DFT results

Crystal, Space group, Theory, Result
Y2Rh2In3, "C2/m, monoclinic", r2SCAN, Y 4d electron count per atom (filled states) 1.9; Y 4d-band center vs. EF (occupied states) -2.37 eV; Rh 4d electron count per atom (filled states) 8.4; Rh 4d-band center vs. EF (occupied states) -2.41 eV; In 5s electron count per atom (filled states) 1.1; In 5s-band center vs. EF (occupied states) -6.22 eV
C3H7NO, P-1, r2SCAN+rVV10, dNN(C–H) 1.09 angstrom; dNN(C–O) 1.23 angstrom; dNN(C–N) 1.34 angstrom
La2AuO2, I4/mmm, r2SCAN, second-order elastic constant C11 133 GPa; second-order elastic constant C12 51.3 GPa; second-order elastic constant C13 40.3 GPa; second-order elastic constant C33 107 GPa; second-order elastic constant C44 6.8 GPa; second-order elastic constant C66 52.6 GPa
V4CrAl, "P2/m, monoclinic", r2SCAN, net magnetization 0.00 Bohr magnetons per atom
LaYAgIn, "F-43m, cubic", r2SCAN, wavelength at the reflectance minimum 520 nm; reflectance at the dip minimum 49 %
Gd2Cu2Tl, "Cmmm, orthorhombic", r2SCAN, Vzz(Gd) -1.51 ×10²¹ V/m²; Gd quadrupolar asymmetry parameter ηQ 0.18; Gd NQCC (absolute value) 46.4 MHz; Gd NQR frequency ν_NQR (highest line) 23.3 MHz; Vzz(Cu) 5.77 ×10²¹ V/m²; Cu quadrupolar asymmetry parameter ηQ 0.26
Ba3Pt4Sb4, Immm, r2SCAN+rVV10, R(450 nm) 39 %; R(550 nm) 43 %; R(633 nm) 51 %; R(650 nm) 52 %
Ti2TaW, "Imma, orthorhombic", r2SCAN, Fermi-level DOS including spin-orbit effects 1.29 per eV per atom; binding energy per atom relative to free atoms (SOC included) 6.05 eV per atom
BaCu2Al3, "P6/mmm, hexagonal", r2SCAN, R(450 nm) 55 %; R(550 nm) 66 %; R(633 nm) 65 %; R(650 nm) 64 %
Y3MgIr2PdZn2, Amm2, r2SCAN, imaginary part of the dielectric constant due to interband transitions at 0.5 eV 70; imaginary part of the dielectric constant due to interband transitions at 0.75 eV 46; imaginary part of the dielectric constant due to interband transitions at 1 eV 38; imaginary part of the dielectric constant due to interband transitions at 1.25 eV 36; imaginary part of the dielectric constant due to interband transitions at 1.5 eV 31; imaginary part of the dielectric constant due to interband transitions at 2 eV 17
La4SnSbN, "Cmcm, orthorhombic", r2SCAN+rVV10, Vzz(N) 3.60 ×10²¹ V/m²; N quadrupolar asymmetry parameter ηQ 0.02; N NQCC (absolute value) 1.78 MHz; N NQR frequency ν_NQR (highest line) 1.34 MHz
KAc(SO4)2, "P-1, triclinic", HSE06, calculated energy band gap 7.88 eV
AgNiPdO4, "Imma, orthorhombic", r2SCAN, magnetic Curie temperature 81 K; mean-field estimate of the ordering temperature 99 K; Weiss temperature θW 99 K; energy span of the magnon dispersion 81 meV
LaRuPd2Ga4, "R-3m, rhombohedral", r2SCAN, imaginary part of the dielectric constant due to interband transitions at 0.5 eV 13; imaginary part of the dielectric constant due to interband transitions at 0.75 eV 17; imaginary part of the dielectric constant due to interband transitions at 1 eV 36; imaginary part of the dielectric constant due to interband transitions at 1.25 eV 20; imaginary part of the dielectric constant due to interband transitions at 1.5 eV 17; imaginary part of the dielectric constant due to interband transitions at 2 eV 17
IrPt2Al3, "P4/mmm, tetragonal", r2SCAN, Ir 5d electron count per atom (filled states) 8.2; Ir 5d-band center vs. EF (occupied states) -3.80 eV; Pt 5d electron count per atom (filled states) 9.1; Pt 5d-band center vs. EF (occupied states) -4.57 eV; Al 3p electron count per atom (filled states) 2.2; Al 3p-band center vs. EF (occupied states) -5.41 eV
C12H11BrN2O2, P-1, r2SCAN+rVV10, ΔHf -0.14 eV per atom